formula & case & theory & remark & result \\
\hline
bare Mo(110) vs. a-SiO$_2$ (4.1 OH/nm²) & initial uptake of MoO2Cl2 after the inhibitor 2,2,6,6-tetramethyl-3,5-heptanedione (enol) (100 Pa; a full layer wherever it stays), at 10 Pa precursor & transition-state theory on r2SCAN+rVV10 (no better than guessing on published processes) & this method missed its lab check on sticking probabilities; first steps on ideal surfaces, not a film's selectivity; one patch of a glass that a learned potential made; the slab has a lower form; this approach missed its lab check on selectivity; uptake on Mo(110) may be too high; uptake on SiO2 may be too low & log10 of the Mo(110)/SiO$_2$ uptake rate ratio at 250 °C 6.2; log10 of the Mo(110)/SiO$_2$ uptake rate ratio at 400 °C 5.8; log10 of the Mo(110)/SiO$_2$ uptake rate ratio at 550 °C 5.5 \\
pristine Cu(111) & F atom (bonded to Al) of intact adsorbed AlF3, surface coverage 1.14 nm⁻² & r2SCAN ΔSCF on r2SCAN+rVV10 geometries & not checked against measurements & F 1s binding energy shift relative to F bonded to Al in gas-phase AlF$_3$ (work function of the adsorbate-free surface added) -4.07 eV; initial-state F 1s chemical shift referenced to Al-bonded F in the free AlF$_3$ molecule, after adding the surface's pre-adsorption work function -1.48 eV; core-hole screening part of the F 1s CLS relative to F bonded to Al in an isolated AlF$_3$ molecule, with the pre-adsorption surface work function added to the binding energy -2.59 eV \\
the reaction SiHCl* → SiH* + Cl* on Co(0001) & - & harmonic transition-state theory on RPBE//rev-vdW-DF2 & - & log10(k$_f$/s⁻¹) at 200 °C 10.9; log10(k$_f$/s⁻¹) at 300 °C 11.2; log10(k$_f$/s⁻¹) at 400 °C 11.4; log10 of the reverse reaction rate per site in s⁻¹ at unit coverages and 300 °C 8.4 \\
elementary step SiHCl* + * → SiH* + Cl* on Rh(211) & - & rev-vdW-DF2 & not checked against measurements & ΔE of reaction with adsorbates at infinite separation -1.28 eV \\
self-trapped holes (a peroxide at charge +2) in amorphous In-Ga-Zn oxide (In:Ga:Zn = 2:1:1) & on atoms within a few Å of an O site at the top of the valence band, originally bonded to Zn at 1.92 Å, Zn at 1.98 Å, Zn at 2.09 Å, In at 2.13 Å & r2SCAN & a learned potential made the glass; not checked against measurements, and a related check on crystals missed; one site in one model; the holes would rather be in the valence band & (0/2+) thermodynamic transition level below the conduction band edge 1.40 eV; (0/2+) thermodynamic transition level above the valence band edge -0.05 eV \\
monoclinic ZrO$_2$ (P21/c) alloyed with Ce at 6.25% of the metal sites & Zr$_{30}$Ce$_2$O$_{64}$ SQS supercell, one configuration, matched to the polar phase's (001) plane at -1% biaxial strain, own lowest-energy orientation & r2SCAN & not checked against measurements & ΔE relative to the polar Pca2_1 film -27.4 meV per formula unit \\
clean Si(001)-(2×1) surface & band of the C-Si stretch of SiH bonded to C and two Cl (mixed with the skeletal bend at C bonded to four Si; one mode per cell) at the reacting site after the step SiH2Cl2(g) → SiHCl2* + H* (at the two atoms of one dimer (bare Si and bare C)), cell covering 2.4 square nanometres & PBEsol & the product may have lower forms & vibrational frequency in the harmonic approximation 800 cm-1 \\
SiH$_2$SiH$_2$ adspecies on the Si termination of NbSi$_2$(10-12) & - & rev-vdW-DF2 & this method missed its lab check; an adsorbate has partly split & ΔE$_f$ [SiH$_4$(g)/H$_2$(g) reference] -1.61 eV \\
AlN(10-10) with 1 ML of NH$_2$ on Al and 1 ML of H on N (1 ML = one per top-layer atom of that element) & F atom (no bond to the surface; accepting 3 H bonds from N) of reacted HF (split into F (with no bond to the surface) and H (on N)), surface coverage 1.08 nm⁻² & r2SCAN+rVV10 & other products may be lower & minimum H-to-acceptor distance in H-bonds accepted from nitrogen donors 1.46 Å; z coordinate relative to the highest non-hydrogen atom of the slab without adsorbate 0.5 Å \\
the reaction SiBr* → Br* + Si* on Mo(110) precovered with 14.3 Si per nm² & 1.12 nm² cell & rev-vdW-DF2 & not checked against measurements; the surface itself rearranges; the layer rearranges into a higher form than its reference, and a lower one may exist & ΔE of reaction with adsorbates at infinite separation -0.17 eV \\
amorphous InGaZnO4 of low density (5.24 g/cm³) & O atom (bonded to 1 In and 2 Zn; to 2 In and 2 Zn without the defect; 2.89 Å from the defect) at interstitial H (charge -1; as a hydroxyl; nearest metals Ga at 2.5 Å, In at 2.6 Å, Zn at 2.8 Å, In at 3.0 Å and In at 3.1 Å) & r2SCAN & not checked against measurements; a learned potential made the glass; metals trap two of the electrons, and in HSE06 such forms are almost never as stable as charge +1; without the cell's charged background, about 0.2 eV higher per unit of positive charge; with the core hole its sign may differ & O 1s BE shift (initial state only) vs. mean O BE of the defect-free film -0.73 eV; ΔE$_B$(O 1s, initial state) with respect to the same site in the defect-free cell -0.41 eV \\
polar orthorhombic (Pca21) ZrO2 with C on 3.12% of the cation sites & stress-free, one quasi-random Zr31CO64 cell & LDA & not checked against measurements & a-axis length 5.210 Å; b-axis length 5.021 Å; c-axis lattice parameter 5.034 Å \\
amorphous indium gallium zinc oxide with an atomic ratio of In:Ga:Zn = 5:1:6 & O atom (neighbours Zn at 1.93 Å (which has 4 O), In at 2.07 Å (5 O), In at 2.12 Å (5 O)), no defects, quench #4 & HSE06 ΔSCF on r2SCAN geometries & not checked against measurements; a learned potential made the glass & oxygen 1s core-level binding energy minus its mean value in the film without defects -0.14 eV \\
acid ionization [CrO$_2$Cl(OH)](aq) ⇌ H⁺(aq) + [CrO$_3$Cl]⁻(aq) & - & LC-ωPBE-D3(BJ)/SMD//B3LYP-D4 with no outer waters and a literature proton hydration energy & the same calculation in ωB97M-V/SMD missed its lab check; the method's mean absolute error on like measurements is 4.1 log units & pKa value at 25 °C -7.3 \\
CNH$_2$ adsorbed on the (010) surface of ScSi with mixed Sc/Si termination (lattice parameters c < a < b) & - & rev-vdW-DF2 & the program warned about an electronic state & total net Bader charge summed over the adsorbate atoms -1.69 e; ΔΦ upon adsorption (1 adsorbate per 1.16 nm²) -0.16 eV; highest harmonic wavenumber of the adsorbate 3378 cm-1 \\
zb-AlN:Ca,Ti with Ca on 25% and Ti on 25% of cation sites & σ = 0, single SQS configuration, Al$_{24}$Ca$_{12}$Ti$_{12}$N$_{48}$ & r2SCAN & not checked against measurements & relative energy with respect to the wurtzite phase 153.4 meV per formula unit \\